Calculated properties

Q: What does DFT-r2SCAN give for an O atom (bonded to 1 In, 1 Ga and 2 Zn; 2.63 Å from the defect) at interstitial H (charge -1; as H on metal; nearest metals In at 1.9 Å, In at 2.0 Å, In at 2.2 Å, Zn at 2.9 Å and Ga at 3.2 Å) in amorphous In-Ga-Zn oxide (In:Ga:Zn = 2:2:1) (remark: such values missed their lab check; a learned potential made the glass; usually not the lowest form at this charge)?
A: The ¹⁷O quadrupolar coupling constant C_Q is -2.91 MHz and the asymmetry parameter η of the electric field gradient tensor is 0.54.

Q: What does LAK on r2SCAN geometries give for an O atom (bonded to 1 In, 1 Ga and 1 Zn; 2.38 Å from the defect) at an O vacancy holding one H (charge +1; as H on metal; the missing O was bonded to 3 In and 1 Ga; nearest metals Ga at 1.9 Å, In at 2.3 Å, In at 2.4 Å, In at 2.5 Å and In at 3.0 Å) in amorphous InGaZnO4 of low density (5.53 g/cm³) (remark: such values missed their lab check; a learned potential made the glass)?
A: The ¹⁷O quadrupolar coupling constant C_Q is 4.23 MHz.

Q: What does LAK on r2SCAN geometries give for an O atom (bonded to 1 In, 1 Ga and 1 Zn; 3.51 Å from the defect) at interstitial H (charge -1; as H on metal; nearest metals Ga at 1.5 Å, Zn at 2.5 Å, In at 2.5 Å, Ga at 3.0 Å and Zn at 3.4 Å) in amorphous In-Ga-Zn-O (In:Ga:Zn = 1:3:2) (remark: such values missed their lab check; a learned potential made the glass; usually not the lowest form at this charge)?
A: The ¹⁷O quadrupolar coupling constant C_Q is 4.47 MHz.

Task: estimate the LAK on r2SCAN geometries result for an O atom (bonded to 3 Ga and 1 Zn; 2.90 Å from the defect) at an O vacancy (charge 0; the missing O was bonded to 3 Ga; nearest metals Ga at 1.6 Å, Ga at 1.8 Å, Ga at 2.4 Å, Zn at 2.7 Å and Ga at 3.5 Å) in amorphous In-Ga-Zn-O (In:Ga:Zn = 1:2:1) (remark: such values missed their lab check; a learned potential made the glass).
Answer: ¹⁷O quadrupolar coupling constant C_Q 2.74 MHz

Q: What does DFT-r2SCAN give for an O atom (bonded to 1 Ga and 3 Zn; 2.74 Å from the defect) at interstitial H (charge -1; as a hydroxyl; nearest metals Zn at 2.3 Å, Ga at 2.4 Å, Zn at 2.7 Å, In at 2.8 Å and Ga at 2.8 Å) in amorphous In-Ga-Zn-O (In:Ga:Zn = 3:1:2) (remark: such values missed their lab check; a learned potential made the glass; it may ionize in a larger cell; metals trap two of the electrons, and in HSE06 such forms are almost never as stable as charge +1; includes a lasting rearrangement of the glass)?
A: The ¹⁷O quadrupolar coupling constant C_Q is -2.18 MHz and the asymmetry parameter η of the electric field gradient tensor is 0.26.

Task: estimate the HSE06 on r2SCAN geometries result for an O atom (bonded to 1 In, 2 Ga and 1 Zn; to 2 Ga and 1 Zn without the defect; 3.06 Å from the defect) at an O vacancy (charge 0; the missing O was bonded to 2 In and 1 Ga; nearest metals Ga at 1.6 Å, In at 1.9 Å, In at 2.6 Å, In at 3.5 Å and In at 3.7 Å) in amorphous In-Ga-Zn-O (In:Ga:Zn = 3:1:1) (remark: such values missed their lab check; a learned potential made the glass; it may ionize in a larger cell; the sign means little, as η is near 1).
Answer: ¹⁷O quadrupolar coupling constant C_Q 3.11 MHz

Q: What does DFT-r2SCAN give for an O atom (bonded to 3 In at 2.10 to 2.15 Å) in amorphous indium-zinc oxide (5:1 In:Zn) (quenched sample no. 1, free of defects) (remark: such values missed their lab check; a learned potential made the glass)?
A: The ¹⁷O quadrupolar coupling constant C_Q is 5.38 MHz and the asymmetry parameter η of the electric field gradient tensor is 0.35.

Q: What does LAK on r2SCAN geometries give for an O atom (bonded to 3 In; 2.45 Å from the defect) at an O vacancy holding two H (charge 0; as two H on metals; the missing O was bonded to 2 In and 2 Ga; nearest metals Ga at 1.7 Å, Ga at 2.2 Å, In at 2.4 Å, In at 2.4 Å and Zn at 3.6 Å) in amorphous In-Ga-Zn-O (In:Ga:Zn = 4:2:3) (remark: such values missed their lab check; a learned potential made the glass)?
A: The ¹⁷O quadrupolar coupling constant C_Q is 5.45 MHz.

Q: What does LAK on r2SCAN geometries give for an O atom (bonded to 2 In and 1 Zn; to 3 In and 1 Zn without the defect; 2.65 Å from the defect) at an O vacancy (charge +2; the missing O was bonded to 3 In and 1 Zn; nearest metals In at 2.4 Å, In at 2.6 Å, Zn at 2.6 Å, In at 2.7 Å and In at 3.3 Å) in amorphous In-Ga-Zn-O (In:Ga:Zn = 4:1:1) (remark: such values missed their lab check; a learned potential made the glass)?
A: The ¹⁷O quadrupolar coupling constant C_Q is 3.75 MHz.

Q: What does LAK on r2SCAN geometries give for an O atom (bonded to 2 In and 2 Zn; 3.36 Å from the defect) at an O vacancy (charge 0; the missing O was bonded to 4 Zn; nearest metals Zn at 1.5 Å, Zn at 1.9 Å, Zn at 2.2 Å, Zn at 2.3 Å and Zn at 3.3 Å) in amorphous indium-zinc oxide (1:3 In:Zn) (remark: such values missed their lab check; a learned potential made the glass; includes a lasting rearrangement of the glass)?
A: The ¹⁷O quadrupolar coupling constant C_Q is 2.29 MHz.

Task: estimate the HSE06 on r2SCAN geometries result for an O atom (bonded to 3 In; 3.10 Å from the defect) at interstitial H (charge -1; as H on metal; nearest metals Ga at 1.6 Å, In at 2.2 Å, Ga at 3.0 Å, Zn at 3.0 Å and Ga at 3.3 Å) in amorphous In-Ga-Zn-O (In:Ga:Zn = 2:3:1) (remark: such values missed their lab check; a learned potential made the glass; usually not the lowest form at this charge; includes a lasting rearrangement of the glass).
Answer: ¹⁷O quadrupolar coupling constant C_Q 6.49 MHz

Q: What does HSE06 on r2SCAN geometries give for an O atom (bonded to 1 In and 2 Ga; to 3 Ga without the defect; 2.80 Å from the defect) at interstitial H (charge -1; as H on metal; nearest metals Ga at 1.5 Å, Ga at 2.2 Å, Ga at 2.8 Å, Ga at 3.1 Å and Ga at 3.7 Å) in amorphous indium-gallium oxide (1:2 In:Ga) (remark: such values missed their lab check; a learned potential made the glass; usually not the lowest form at this charge; includes a lasting rearrangement of the glass; the sign means little, as η is near 1)?
A: The ¹⁷O quadrupolar coupling constant C_Q is -4.65 MHz.

Q: What does HSE06 on r2SCAN geometries give for an O atom (bonded to 2 Ga; to 3 Ga without the defect; 2.11 Å from the defect) at an O vacancy (charge +2; the missing O was bonded to 3 Ga; nearest metals Ga at 1.9 Å, Ga at 2.0 Å, Ga at 2.1 Å, Ga at 2.7 Å and Ga at 2.9 Å) in amorphous-phase Ga$_{2}$O$_{3}$ (remark: such values missed their lab check; a learned potential made the glass)?
A: The ¹⁷O quadrupolar coupling constant C_Q is 5.19 MHz.

Q: What does HSE06 on r2SCAN geometries give for an O atom (bonded to 2 In and 1 Ga; 2.83 Å from the defect) at an O vacancy holding one H (charge -1; as H on metal; the missing O was bonded to 1 In and 2 Ga; nearest metals Ga at 1.9 Å, In at 2.0 Å, Ga at 2.7 Å, Zn at 3.1 Å and Zn at 3.3 Å) in amorphous In-Ga-Zn-O (In:Ga:Zn = 2:1:1) (remark: such values missed their lab check; a learned potential made the glass; it may ionize in a larger cell; metals trap two of the electrons, and in HSE06 such forms are almost never as stable as charge +1)?
A: The ¹⁷O quadrupolar coupling constant C_Q is 6.08 MHz.

Q: What does HSE06 on r2SCAN geometries give for an O atom (bonded to 1 In and 3 Zn; 3.52 Å from the defect) at interstitial H (charge +1; as a hydroxyl; nearest metals Zn at 2.3 Å, In at 2.5 Å, Zn at 2.6 Å, In at 2.7 Å and Zn at 3.2 Å) in amorphous In-Ga-Zn-O (In:Ga:Zn = 1:1:2) (remark: such values missed their lab check; a learned potential made the glass)?
A: The ¹⁷O quadrupolar coupling constant C_Q is 1.29 MHz.

Task: estimate the HSE06 on r2SCAN geometries result for an O atom (bonded to 3 In and 1 Zn; 3.40 Å from the defect) at an O vacancy (charge +2; the missing O was bonded to 3 In; nearest metals In at 2.3 Å, In at 2.6 Å, In at 2.6 Å, Zn at 2.9 Å and In at 2.9 Å) in amorphous In-Ga-Zn-O (In:Ga:Zn = 5:1:3) (remark: such values missed their lab check; a learned potential made the glass).
Answer: ¹⁷O quadrupolar coupling constant C_Q -2.50 MHz

Task: estimate the HSE06 on r2SCAN geometries result for an O atom (bonded to 2 In and 2 Zn; 2.80 Å from the defect) at an O vacancy holding one H (charge -1; as H on metal; the missing O was bonded to 1 In and 3 Zn; nearest metals Zn at 1.6 Å, Zn at 1.8 Å, In at 2.0 Å, Zn at 2.2 Å and Zn at 3.1 Å) in amorphous In-Ga-Zn-O (In:Ga:Zn = 5:1:6) (remark: such values missed their lab check; a learned potential made the glass; it may ionize in a larger cell; metals trap two of the electrons, and in HSE06 such forms are almost never as stable as charge +1).
Answer: ¹⁷O quadrupolar coupling constant C_Q -3.30 MHz

Q: What does DFT-r2SCAN give for an O atom (bonded to 4 In at 2.12 to 2.26 Å) in amorphous In2O3 (defect-free, quenched sample 1) (remark: such values missed their lab check; a learned potential made the glass)?
A: The ¹⁷O quadrupolar coupling constant C_Q is 3.97 MHz and the asymmetry parameter η of the electric field gradient tensor is 0.80.

Q: What does DFT-r2SCAN give for an O atom (bonded to 3 Ga; 3.64 Å from the defect) at interstitial H (charge +1; as a hydroxyl; nearest metals Ga at 2.3 Å, Ga at 2.4 Å, Ga at 2.5 Å, In at 3.1 Å and In at 3.2 Å) in amorphous indium-gallium oxide (1:5 In:Ga) (remark: such values missed their lab check; a learned potential made the glass)?
A: The ¹⁷O quadrupolar coupling constant C_Q is 5.57 MHz and the asymmetry parameter η of the electric field gradient tensor is 0.56.

Q: What does DFT-r2SCAN give for an O atom (bonded to 2 In and 2 Zn; 2.92 Å from the defect) at interstitial H (charge -1; as H on metal; nearest metals Zn at 1.6 Å, In at 1.9 Å, Zn at 2.7 Å, Zn at 2.8 Å and Zn at 2.8 Å) in amorphous In-Zn oxide (In:Zn = 1:2) (remark: such values missed their lab check; a learned potential made the glass; the structure isn't a minimum in HSE06; usually not the lowest form at this charge)?
A: The ¹⁷O quadrupolar coupling constant C_Q is 1.76 MHz and the asymmetry parameter η of the electric field gradient tensor is 0.50.

Task: estimate the DFT-r2SCAN result for an O atom (bonded to 2 In and 1 Ga; 3.60 Å from the defect) at interstitial H (charge -1; as a hydroxyl; nearest metals Ga at 2.4 Å, In at 2.6 Å, Ga at 2.9 Å, Ga at 3.0 Å and Ga at 3.1 Å) in amorphous In-Ga oxide (In:Ga = 1:1) (remark: such values missed their lab check; a learned potential made the glass; metals trap two of the electrons, and in HSE06 such forms are almost never as stable as charge +1; includes a lasting rearrangement of the glass).
Answer: ¹⁷O quadrupolar coupling constant C_Q 4.07 MHz and asymmetry parameter η of the electric field gradient tensor 0.66

Task: estimate the DFT-r2SCAN result for an O atom (bonded to 2 Ga and 1 Zn; 3.58 Å from the defect) at interstitial H (charge -1; as H on metal; nearest metals Ga at 1.5 Å, Zn at 2.2 Å, Zn at 2.3 Å, Zn at 2.9 Å and Zn at 3.4 Å) in amorphous gallium-zinc oxide (1:2 Ga:Zn) (remark: such values missed their lab check; a learned potential made the glass; usually not the lowest form at this charge).
Answer: ¹⁷O quadrupolar coupling constant C_Q 5.10 MHz and asymmetry parameter η of the electric field gradient tensor 0.61

Q: What does LAK on r2SCAN geometries give for an O atom (bonded to 4 In at 2.12 to 2.28 Å) in amorphous indium-zinc oxide (1:1 In:Zn) (quenched sample no. 4, free of defects) (remark: such values missed their lab check; a learned potential made the glass)?
A: The ¹⁷O quadrupolar coupling constant C_Q is 1.31 MHz.